{"compound": "La₂RuAlO₆", "space_group": "I4/m", "system": "-0.75% biaxial strain in the (001) plane", "method": "DFT (PBEsol)", "DOS near E_F (about ±0.2 eV) [states/eV per atom]": 0.432, "degree of spin polarisation around E_F [%]": -83.13, "maximum site-projected spin moment [μ_B]": 0.701, "energy relative to the unstrained structure [meV per atom]": 1.452, "average in-plane normal stress (+ tensile, − compressive) [GPa]": -2.612}
{"compound": "ordered Sc₀.₅Al₀.₅N", "space_group": "C2/m", "method": "DFT (PBE)", "volume [Å³ per atom]": 10}
{"compound": "InAl₂N₃", "space_group": "Cmc2₁", "system": "-1.5% uniaxial strain along [001]", "method": "r2SCAN meta-GGA", "volume [Å³ per atom]": 12}
{"compound": "CoZrN₂Cl", "space_group": "F222", "system": "+1.2% biaxial strain in the (001) plane", "method": "MACE-MPA-0 (machine-learned potential)", "remark": "doubtful", "energy relative to the unstrained structure [meV per atom]": 1.292, "average in-plane normal stress (+ tensile, − compressive) [GPa]": 1.080}
{"compound": "ordered InSe₀.₇₅S₀.₂₅", "space_group": "P3m1", "method": "PBE+D3(BJ)", "hole effective mass m_h* harmonically averaged over directions [mₑ]": 0.137}
{"compound": "PdNiAs", "space_group": "P-62m", "system": "+2.4% uniaxial strain along [11-20]", "method": "DFT (PBE)", "DOS near E_F (about ±0.2 eV) [states/eV per atom]": 0.679, "energy relative to the unstrained structure [meV per atom]": 2.045, "uniaxial stress (+ tensile, − compressive) [GPa]": 1.969}
{"compound": "GeTiCSn", "space_group": "P3m1", "system": "on the lattice of GeSiCSn", "method": "r2SCAN meta-GGA", "mean distance to the closest neighbouring atom [angstrom]": 2.144, "average first-shell bond length around the Ti site [angstrom]": 1.971}
{"compound": "NiPt₅GeSi₅", "space_group": "Pm", "method": "DFT (PBE)", "volume [Å³ per atom]": 15}
{"compound": "rutile-type PdF2", "space_group": "P42/mnm", "experiment": "density 5.85 g/cm³ (rutile), a = 4.93, c = 3.37 Å (rutile)", "method": "DFT (PBEsol)", "crystallographic density D_x [g/cm³]": 5.913, "mean distance to the closest neighbouring atom [angstrom]": 2.098, "lattice constant a [angstrom]": 4.842, "cell length c [angstrom]": 3.460, "mean bond length between the Pd site and its 6 nearest neighbours [angstrom]": 2.152}
{"compound": "RuCo₅", "space_group": "P2/m", "system": "+1% uniaxial strain along [010], other dimensions held", "method": "DFT (PBE)", "magnetization M [Bohr magnetons per atom]": 1.4}
{"compound": "rocksalt HfC", "space_group": "Fm-3m", "system": "-3% uniaxial strain along [001]", "method": "r2SCAN meta-GGA", "wavenumber of the lowest-lying optical phonon at the Brillouin zone centre (negative if imaginary) [1/cm]": 395.2}
{"compound": "ordered In₀.₅Ga₀.₅Te", "space_group": "I222", "system": "+1.6% biaxial strain in the (001) plane, other dimensions held", "method": "DFT (PBE)", "energy relative to the unstrained structure [meV per atom]": 2.590, "average in-plane normal stress (+ tensile, − compressive) [GPa]": 0.839}
{"compound": "TiS₂", "system": "isolated sheet", "method": "GFN1-xTB (tight binding)", "computed smallest valence-to-conduction band gap at the same k-point [eV]": 0.508}
{"compound": "LiLaVAs2", "space_group": "Pmmm", "method": "DFT-LDA", "DOS near E_F (about ±0.2 eV) [states/eV per atom]": 0.661, "degree of spin polarisation around E_F [%]": 15.02, "maximum site-projected spin moment [μ_B]": 1.424}
{"compound": "SnC₂O₆", "space_group": "C222", "method": "RPBE", "formation energy from the elements [eV atom⁻¹]": -0.7}
{"compound": "GaInAsSb", "space_group": "P3m1", "method": "DFT (PBEsol)", "elastic stiffness constant C44 [GPa]": 21.97}
{"compound": "BaPbZr₂O₆", "space_group": "P4/mmm", "system": "at 5 GPa", "method": "DFT (PBEsol)", "volume [Å³ per atom]": 14}
{"compound": "CuCo₂AlO₄", "space_group": "C2/m", "method": "DFT (PBE)", "minimum first-shell distance around Cu [angstrom]": 1.914, "d_max from Cu to its first coordination shell [angstrom]": 1.914}
{"compound": "YLuSe₂F₂", "space_group": "R-3m", "method": "r2SCAN+D3(BJ)", "volume [Å³ per atom]": 20}
{"compound": "α-cristobalite SiO₂", "space_group": "P4₁2₁2", "method": "DFT-LDA", "remark": "doubtful: it includes the strain energy of another functional's geometry", "energy difference ΔE with respect to the P213 phase [meV per atom]": -3.39}
{"compound": "Ga₄In₂N₃Sb₃", "space_group": "Cm", "method": "PBEsol+D3(BJ)", "remark": "doubtful", "DOS near E_F (about ±0.4 eV) [states/eV per atom]": 0.257}
{"compound": "ZnSnN₂", "space_group": "R3m", "method": "PET-MAD-S 1.6 (machine-learned potential)", "B_0 [GPa]": 140}
{"compound": "ordered In₀.₅Al₀.₅Sb", "space_group": "P3m1", "method": "PBE0@PBE", "computed smallest valence-to-conduction band gap at the same k-point [eV]": 1.582}
{"compound": "AuAg₃In₄", "space_group": "P3m1", "method": "DFT (PBEsol)", "volume [Å³ per atom]": 20}